| Crystal | Space group | System | Theory | Remark | Result |
|---|---|---|---|---|---|
| ZnHg2SeTe2 | Imm2, orthorhombic | -3.6% uniaxial strain along [100], other dimensions held | PET-OMAD-S (machine-learned potential) | - | strain energy per atom 8.849 meV per atom; applied uniaxial stress (σ > 0 for tension) -2.674 GPa |
| In2Ga2AsSb3 | Pmm2 | +1% biaxial strain in the (100) plane | PBEsol | - | strain energy per atom 1.549 meV per atom; average in-plane stress (tensile positive) 0.878 GPa |
| Li4OBr2 | I4/mmm, tetragonal | +2.25% uniaxial strain along [110] | LAK | - | strain energy per atom 1.424 meV per atom; applied uniaxial stress (σ > 0 for tension) 1.338 GPa |
| AgCu3Cs4 | Pmm2, orthorhombic | +2% biaxial strain in the (001) plane | PET-OMat-S (machine-learned potential) | - | strain energy per atom 1.580 meV per atom; average in-plane stress (tensile positive) 0.299 GPa |
| Ga3La2Ca | P4/mmm, tetragonal | +2.4% uniaxial strain along [001] | r²SCAN | doubtful | strain energy per atom 2.080 meV per atom |
| AlGaInN3 | P3m1, trigonal | +1% uniaxial strain along [0001] | PBEsol | - | strain energy per atom 1.208 meV per atom; applied uniaxial stress (σ > 0 for tension) 3.200 GPa |
| InBi3S6 | R3m, rhombohedral | +4.5% biaxial strain in the (0001) plane | LDA | - | strain energy per atom 28.95 meV per atom; average in-plane stress (tensile positive) 4.208 GPa |
| ordered Sn0.25Ge0.75Se0.25Te0.75 | Pm, monoclinic | -1.5% biaxial strain in the (001) plane | rVV10 | - | strain energy per atom 2.861 meV per atom; average in-plane stress (tensile positive) -1.036 GPa |
| ordered Mg0.25Hg0.5Zn0.25Se | R3m, rhombohedral | +0.8% uniaxial strain along [0001] | PBEsol | - | strain energy per atom 0.331 meV per atom; applied uniaxial stress (σ > 0 for tension) 0.503 GPa |
| NbZrSe4 | I-4m2, tetragonal | -0.5% uniaxial strain along [001] | PET-OMAD-S (machine-learned potential) | - | strain energy per atom 0.123 meV per atom; applied uniaxial stress (σ > 0 for tension) -0.351 GPa |
| ordered MgAs0.5P3.5 | P1, triclinic | +1% biaxial strain in the (001) plane | r2SCAN+D3(BJ) | - | strain energy per atom 1.486 meV per atom; average in-plane stress (tensile positive) 1.189 GPa |
| rock-salt lead selenide | Fm-3m, cubic | +1.2% biaxial strain in the (110) plane | LDA | - | strain energy per atom 2.606 meV per atom; average in-plane stress (tensile positive) 1.243 GPa |
| Cs2RbMg3H9 | R-3m | -2% uniaxial strain along [11-20] | SevenNet-0 (machine-learned potential) | - | strain energy per atom 0.611 meV per atom; applied uniaxial stress (σ > 0 for tension) -0.602 GPa |
| D022 Ni3V | I4/mmm, tetragonal | +1.6% uniaxial strain along [001], other dimensions held | MEAM (force field) | - | strain energy per atom 3.238 meV per atom; applied uniaxial stress (σ > 0 for tension) 5.461 GPa |
| rhombohedral Bi2Te3 | R-3m | +1.5% uniaxial strain along [11-20] | rVV10 | - | strain energy per atom 1.083 meV per atom; applied uniaxial stress (σ > 0 for tension) 0.637 GPa |
| ceria (CeO2) | Fm-3m | -1% biaxial strain in the (001) plane | r²SCAN | - | strain energy per atom 3.947 meV per atom; average in-plane stress (tensile positive) -4.165 GPa |
| Ga2SiTe | I-42d, tetragonal | +2% uniaxial strain along [001] | PBEsol+D3 | - | strain energy per atom 1.976 meV per atom; applied uniaxial stress (σ > 0 for tension) 1.291 GPa |
| brownmillerite Sr2In2O5 | Ima2 | +2.4% biaxial strain in the (100) plane, other dimensions held | MACE-MPA-0 (machine-learned potential) | - | strain energy per atom 11.67 meV per atom; average in-plane stress (tensile positive) 4.513 GPa |
| CdI2-type SiS2 | P-3m1 | +2.4% shear strain between [11-20] and [0001] | r2SCAN+rVV10 | - | strain energy per atom 0.321 meV per atom; shearing stress 0.232 GPa |
| BiSeBr (bismuth selenobromide) | P63mc, hexagonal | +1.5% biaxial strain in the (0001) plane | LDA | - | strain energy per atom 2.500 meV per atom; average in-plane stress (tensile positive) 0.921 GPa |
| HgSnCs2Br6 | R-3, rhombohedral | +2.4% biaxial strain in the (0001) plane | vdW-DF | - | strain energy per atom 4.600 meV per atom; average in-plane stress (tensile positive) 0.794 GPa |
| Ba2InO3F | P4/nmm | -2% biaxial strain in the (001) plane | PET-OMAD-S (machine-learned potential) | - | strain energy per atom 6.832 meV per atom; average in-plane stress (tensile positive) -3.293 GPa |
| lime (calcium oxide) | - | +4.5% shear strain between [110] and [001] | PBEsol | - | strain energy per atom 6.624 meV per atom; shearing stress 3.493 GPa |
| BiSbV2O8 | P2, monoclinic | +1.5% biaxial strain in the (100) plane | PBEsol | - | strain energy per atom 1.179 meV per atom; average in-plane stress (tensile positive) 0.754 GPa |